Computed values

PET-MAD-S 1.6 (machine-learned potential) run on NaMg2AlSe4 (No. 121) finished: G_Hill = 15.01 GPa, VRH Young's modulus = 40.25 GPa, elastic stiffness c11 = 64.14 GPa, elastic stiffness c12 = 32.88 GPa, elastic stiffness c13 = 37.43 GPa, elastic stiffness c33 = 43.44 GPa
LDA run on BaPbCl4 (No. 123) finished: G_Hill = 13.69 GPa, VRH Young's modulus = 37.25 GPa, elastic stiffness c11 = 63.06 GPa, elastic stiffness c12 = 39.41 GPa, elastic stiffness c13 = 30.38 GPa
PBEsol run on PbCdSn2S4 (No. 10) finished: G_Hill = 27.33 GPa, VRH Young's modulus = 71.82 GPa, νH = 0.314, longitudinal wave velocity of the polycrystalline aggregate = 4.055 km s⁻¹, polycrystalline transverse sound velocity = 2.112 km s⁻¹, Debye temperature ΘD from the average sound velocity = 246.7 K
SevenNet-0 (machine-learned potential) run on Na3TaS4 (I-42m) finished: G_Hill = 5.30 GPa, VRH Young's modulus = 14.73 GPa, elastic stiffness c11 = 27.17 GPa, elastic stiffness c12 = 17.77 GPa, elastic stiffness c13 = 19.75 GPa, elastic stiffness c33 = 32.31 GPa
PET-OMat-S (machine-learned potential) run on Ga5N3P2 (No. 160) finished: G_Hill = 60.04 GPa, VRH Young's modulus = 151.7 GPa, elastic stiffness c11 = 183.0 GPa, elastic stiffness c12 = 58.94 GPa, elastic stiffness c13 = 59.92 GPa, elastic stiffness c33 = 247.9 GPa
PET-OMat-S (machine-learned potential) run on WTa2V3C3 (No. 156) finished: G_Hill = 109.0 GPa, VRH Young's modulus = 283.8 GPa, elastic stiffness c11 = 436.5 GPa, elastic stiffness c12 = 130.9 GPa, elastic stiffness c13 = 148.1 GPa, elastic stiffness c33 = 422.7 GPa
PET-MAD-S 1.6 (machine-learned potential) run on Ca2MgZn3 (No. 166) finished: G_Hill = 25.66 GPa, VRH Young's modulus = 63.80 GPa, elastic stiffness c11 = 76.40 GPa, elastic stiffness c12 = 22.32 GPa, elastic stiffness c13 = 22.39 GPa, elastic stiffness c33 = 86.18 GPa
SevenNet-l3i5 (machine-learned potential) run on RuPtNiAl3 (No. 99) finished: G_Hill = 39.74 GPa, VRH Young's modulus = 110.9 GPa, elastic stiffness c11 = 220.8 GPa, elastic stiffness c12 = 165.4 GPa, elastic stiffness c13 = 154.3 GPa, elastic stiffness c33 = 211.0 GPa
MACE-MPA-0 (machine-learned potential) run on CaCuRuSi2 (No. 119) finished: G_Hill = 50.27 GPa, VRH Young's modulus = 130.4 GPa, elastic stiffness c11 = 157.4 GPa, elastic stiffness c12 = 61.57 GPa, elastic stiffness c13 = 90.29 GPa, elastic stiffness c33 = 177.1 GPa
PET-OMat-S (machine-learned potential) run on Mg2LaS3 (P-3m1) finished: G_Hill = 39.03 GPa, VRH Young's modulus = 99.14 GPa, elastic stiffness c11 = 117.9 GPa, elastic stiffness c12 = 44.57 GPa, elastic stiffness c13 = 50.49 GPa, elastic stiffness c33 = 120.3 GPa
PET-MAD-S 1.6 (machine-learned potential) run on GaAl2N2P (Cm) finished: G_Hill = 87.37 GPa, VRH Young's modulus = 219.9 GPa, νH = 0.259, estimated Vickers hardness (empirical correlation) = 13.19 GPa, longitudinal wave velocity of the polycrystalline aggregate = 8.422 km s⁻¹, polycrystalline transverse sound velocity = 4.805 km s⁻¹
PET-OMat-S (machine-learned potential) run on La4SnSe2S (I4/mmm) finished: G_Hill = 31.32 GPa, VRH Young's modulus = 80.48 GPa, elastic stiffness c11 = 145.2 GPa, elastic stiffness c12 = 18.28 GPa, elastic stiffness c13 = 19.09 GPa, elastic stiffness c33 = 158.2 GPa